Calculated properties

tetragonal Fe$_{2}$CoPtNi$_{2}$ (P4mm) ((110)-plane biaxial strain: -2.4%, cell clamped out of plane) was studied in mTASK, where its density of states within about 0.2 eV of the Fermi level equals 0.736 states/eV per atom, its spin polarisation near the Fermi level equals -65.48 % and its largest spin moment on one atom equals 3.154 μB.
Within r2SCAN+D3(BJ)-ATM, LaAg2GaS4 (I-4) is found to have a volume of 24.8 Å³/atom.
Within HSE, monoclinic Mg$_{3}$CuS$_{3}$Se (Cm) (lattice parameters set to Mg$_{3}$CdS$_{3}$Se values) is found to have a density of states within about 0.2 eV of the Fermi level of 0.461 states/eV per atom.
BaHfSb2 (R-3m) (on the lattice of BaHfAs2) was studied in HSE (remark: without LO-TO splitting), where its highest zone-center phonon frequency equals 190 cm-1.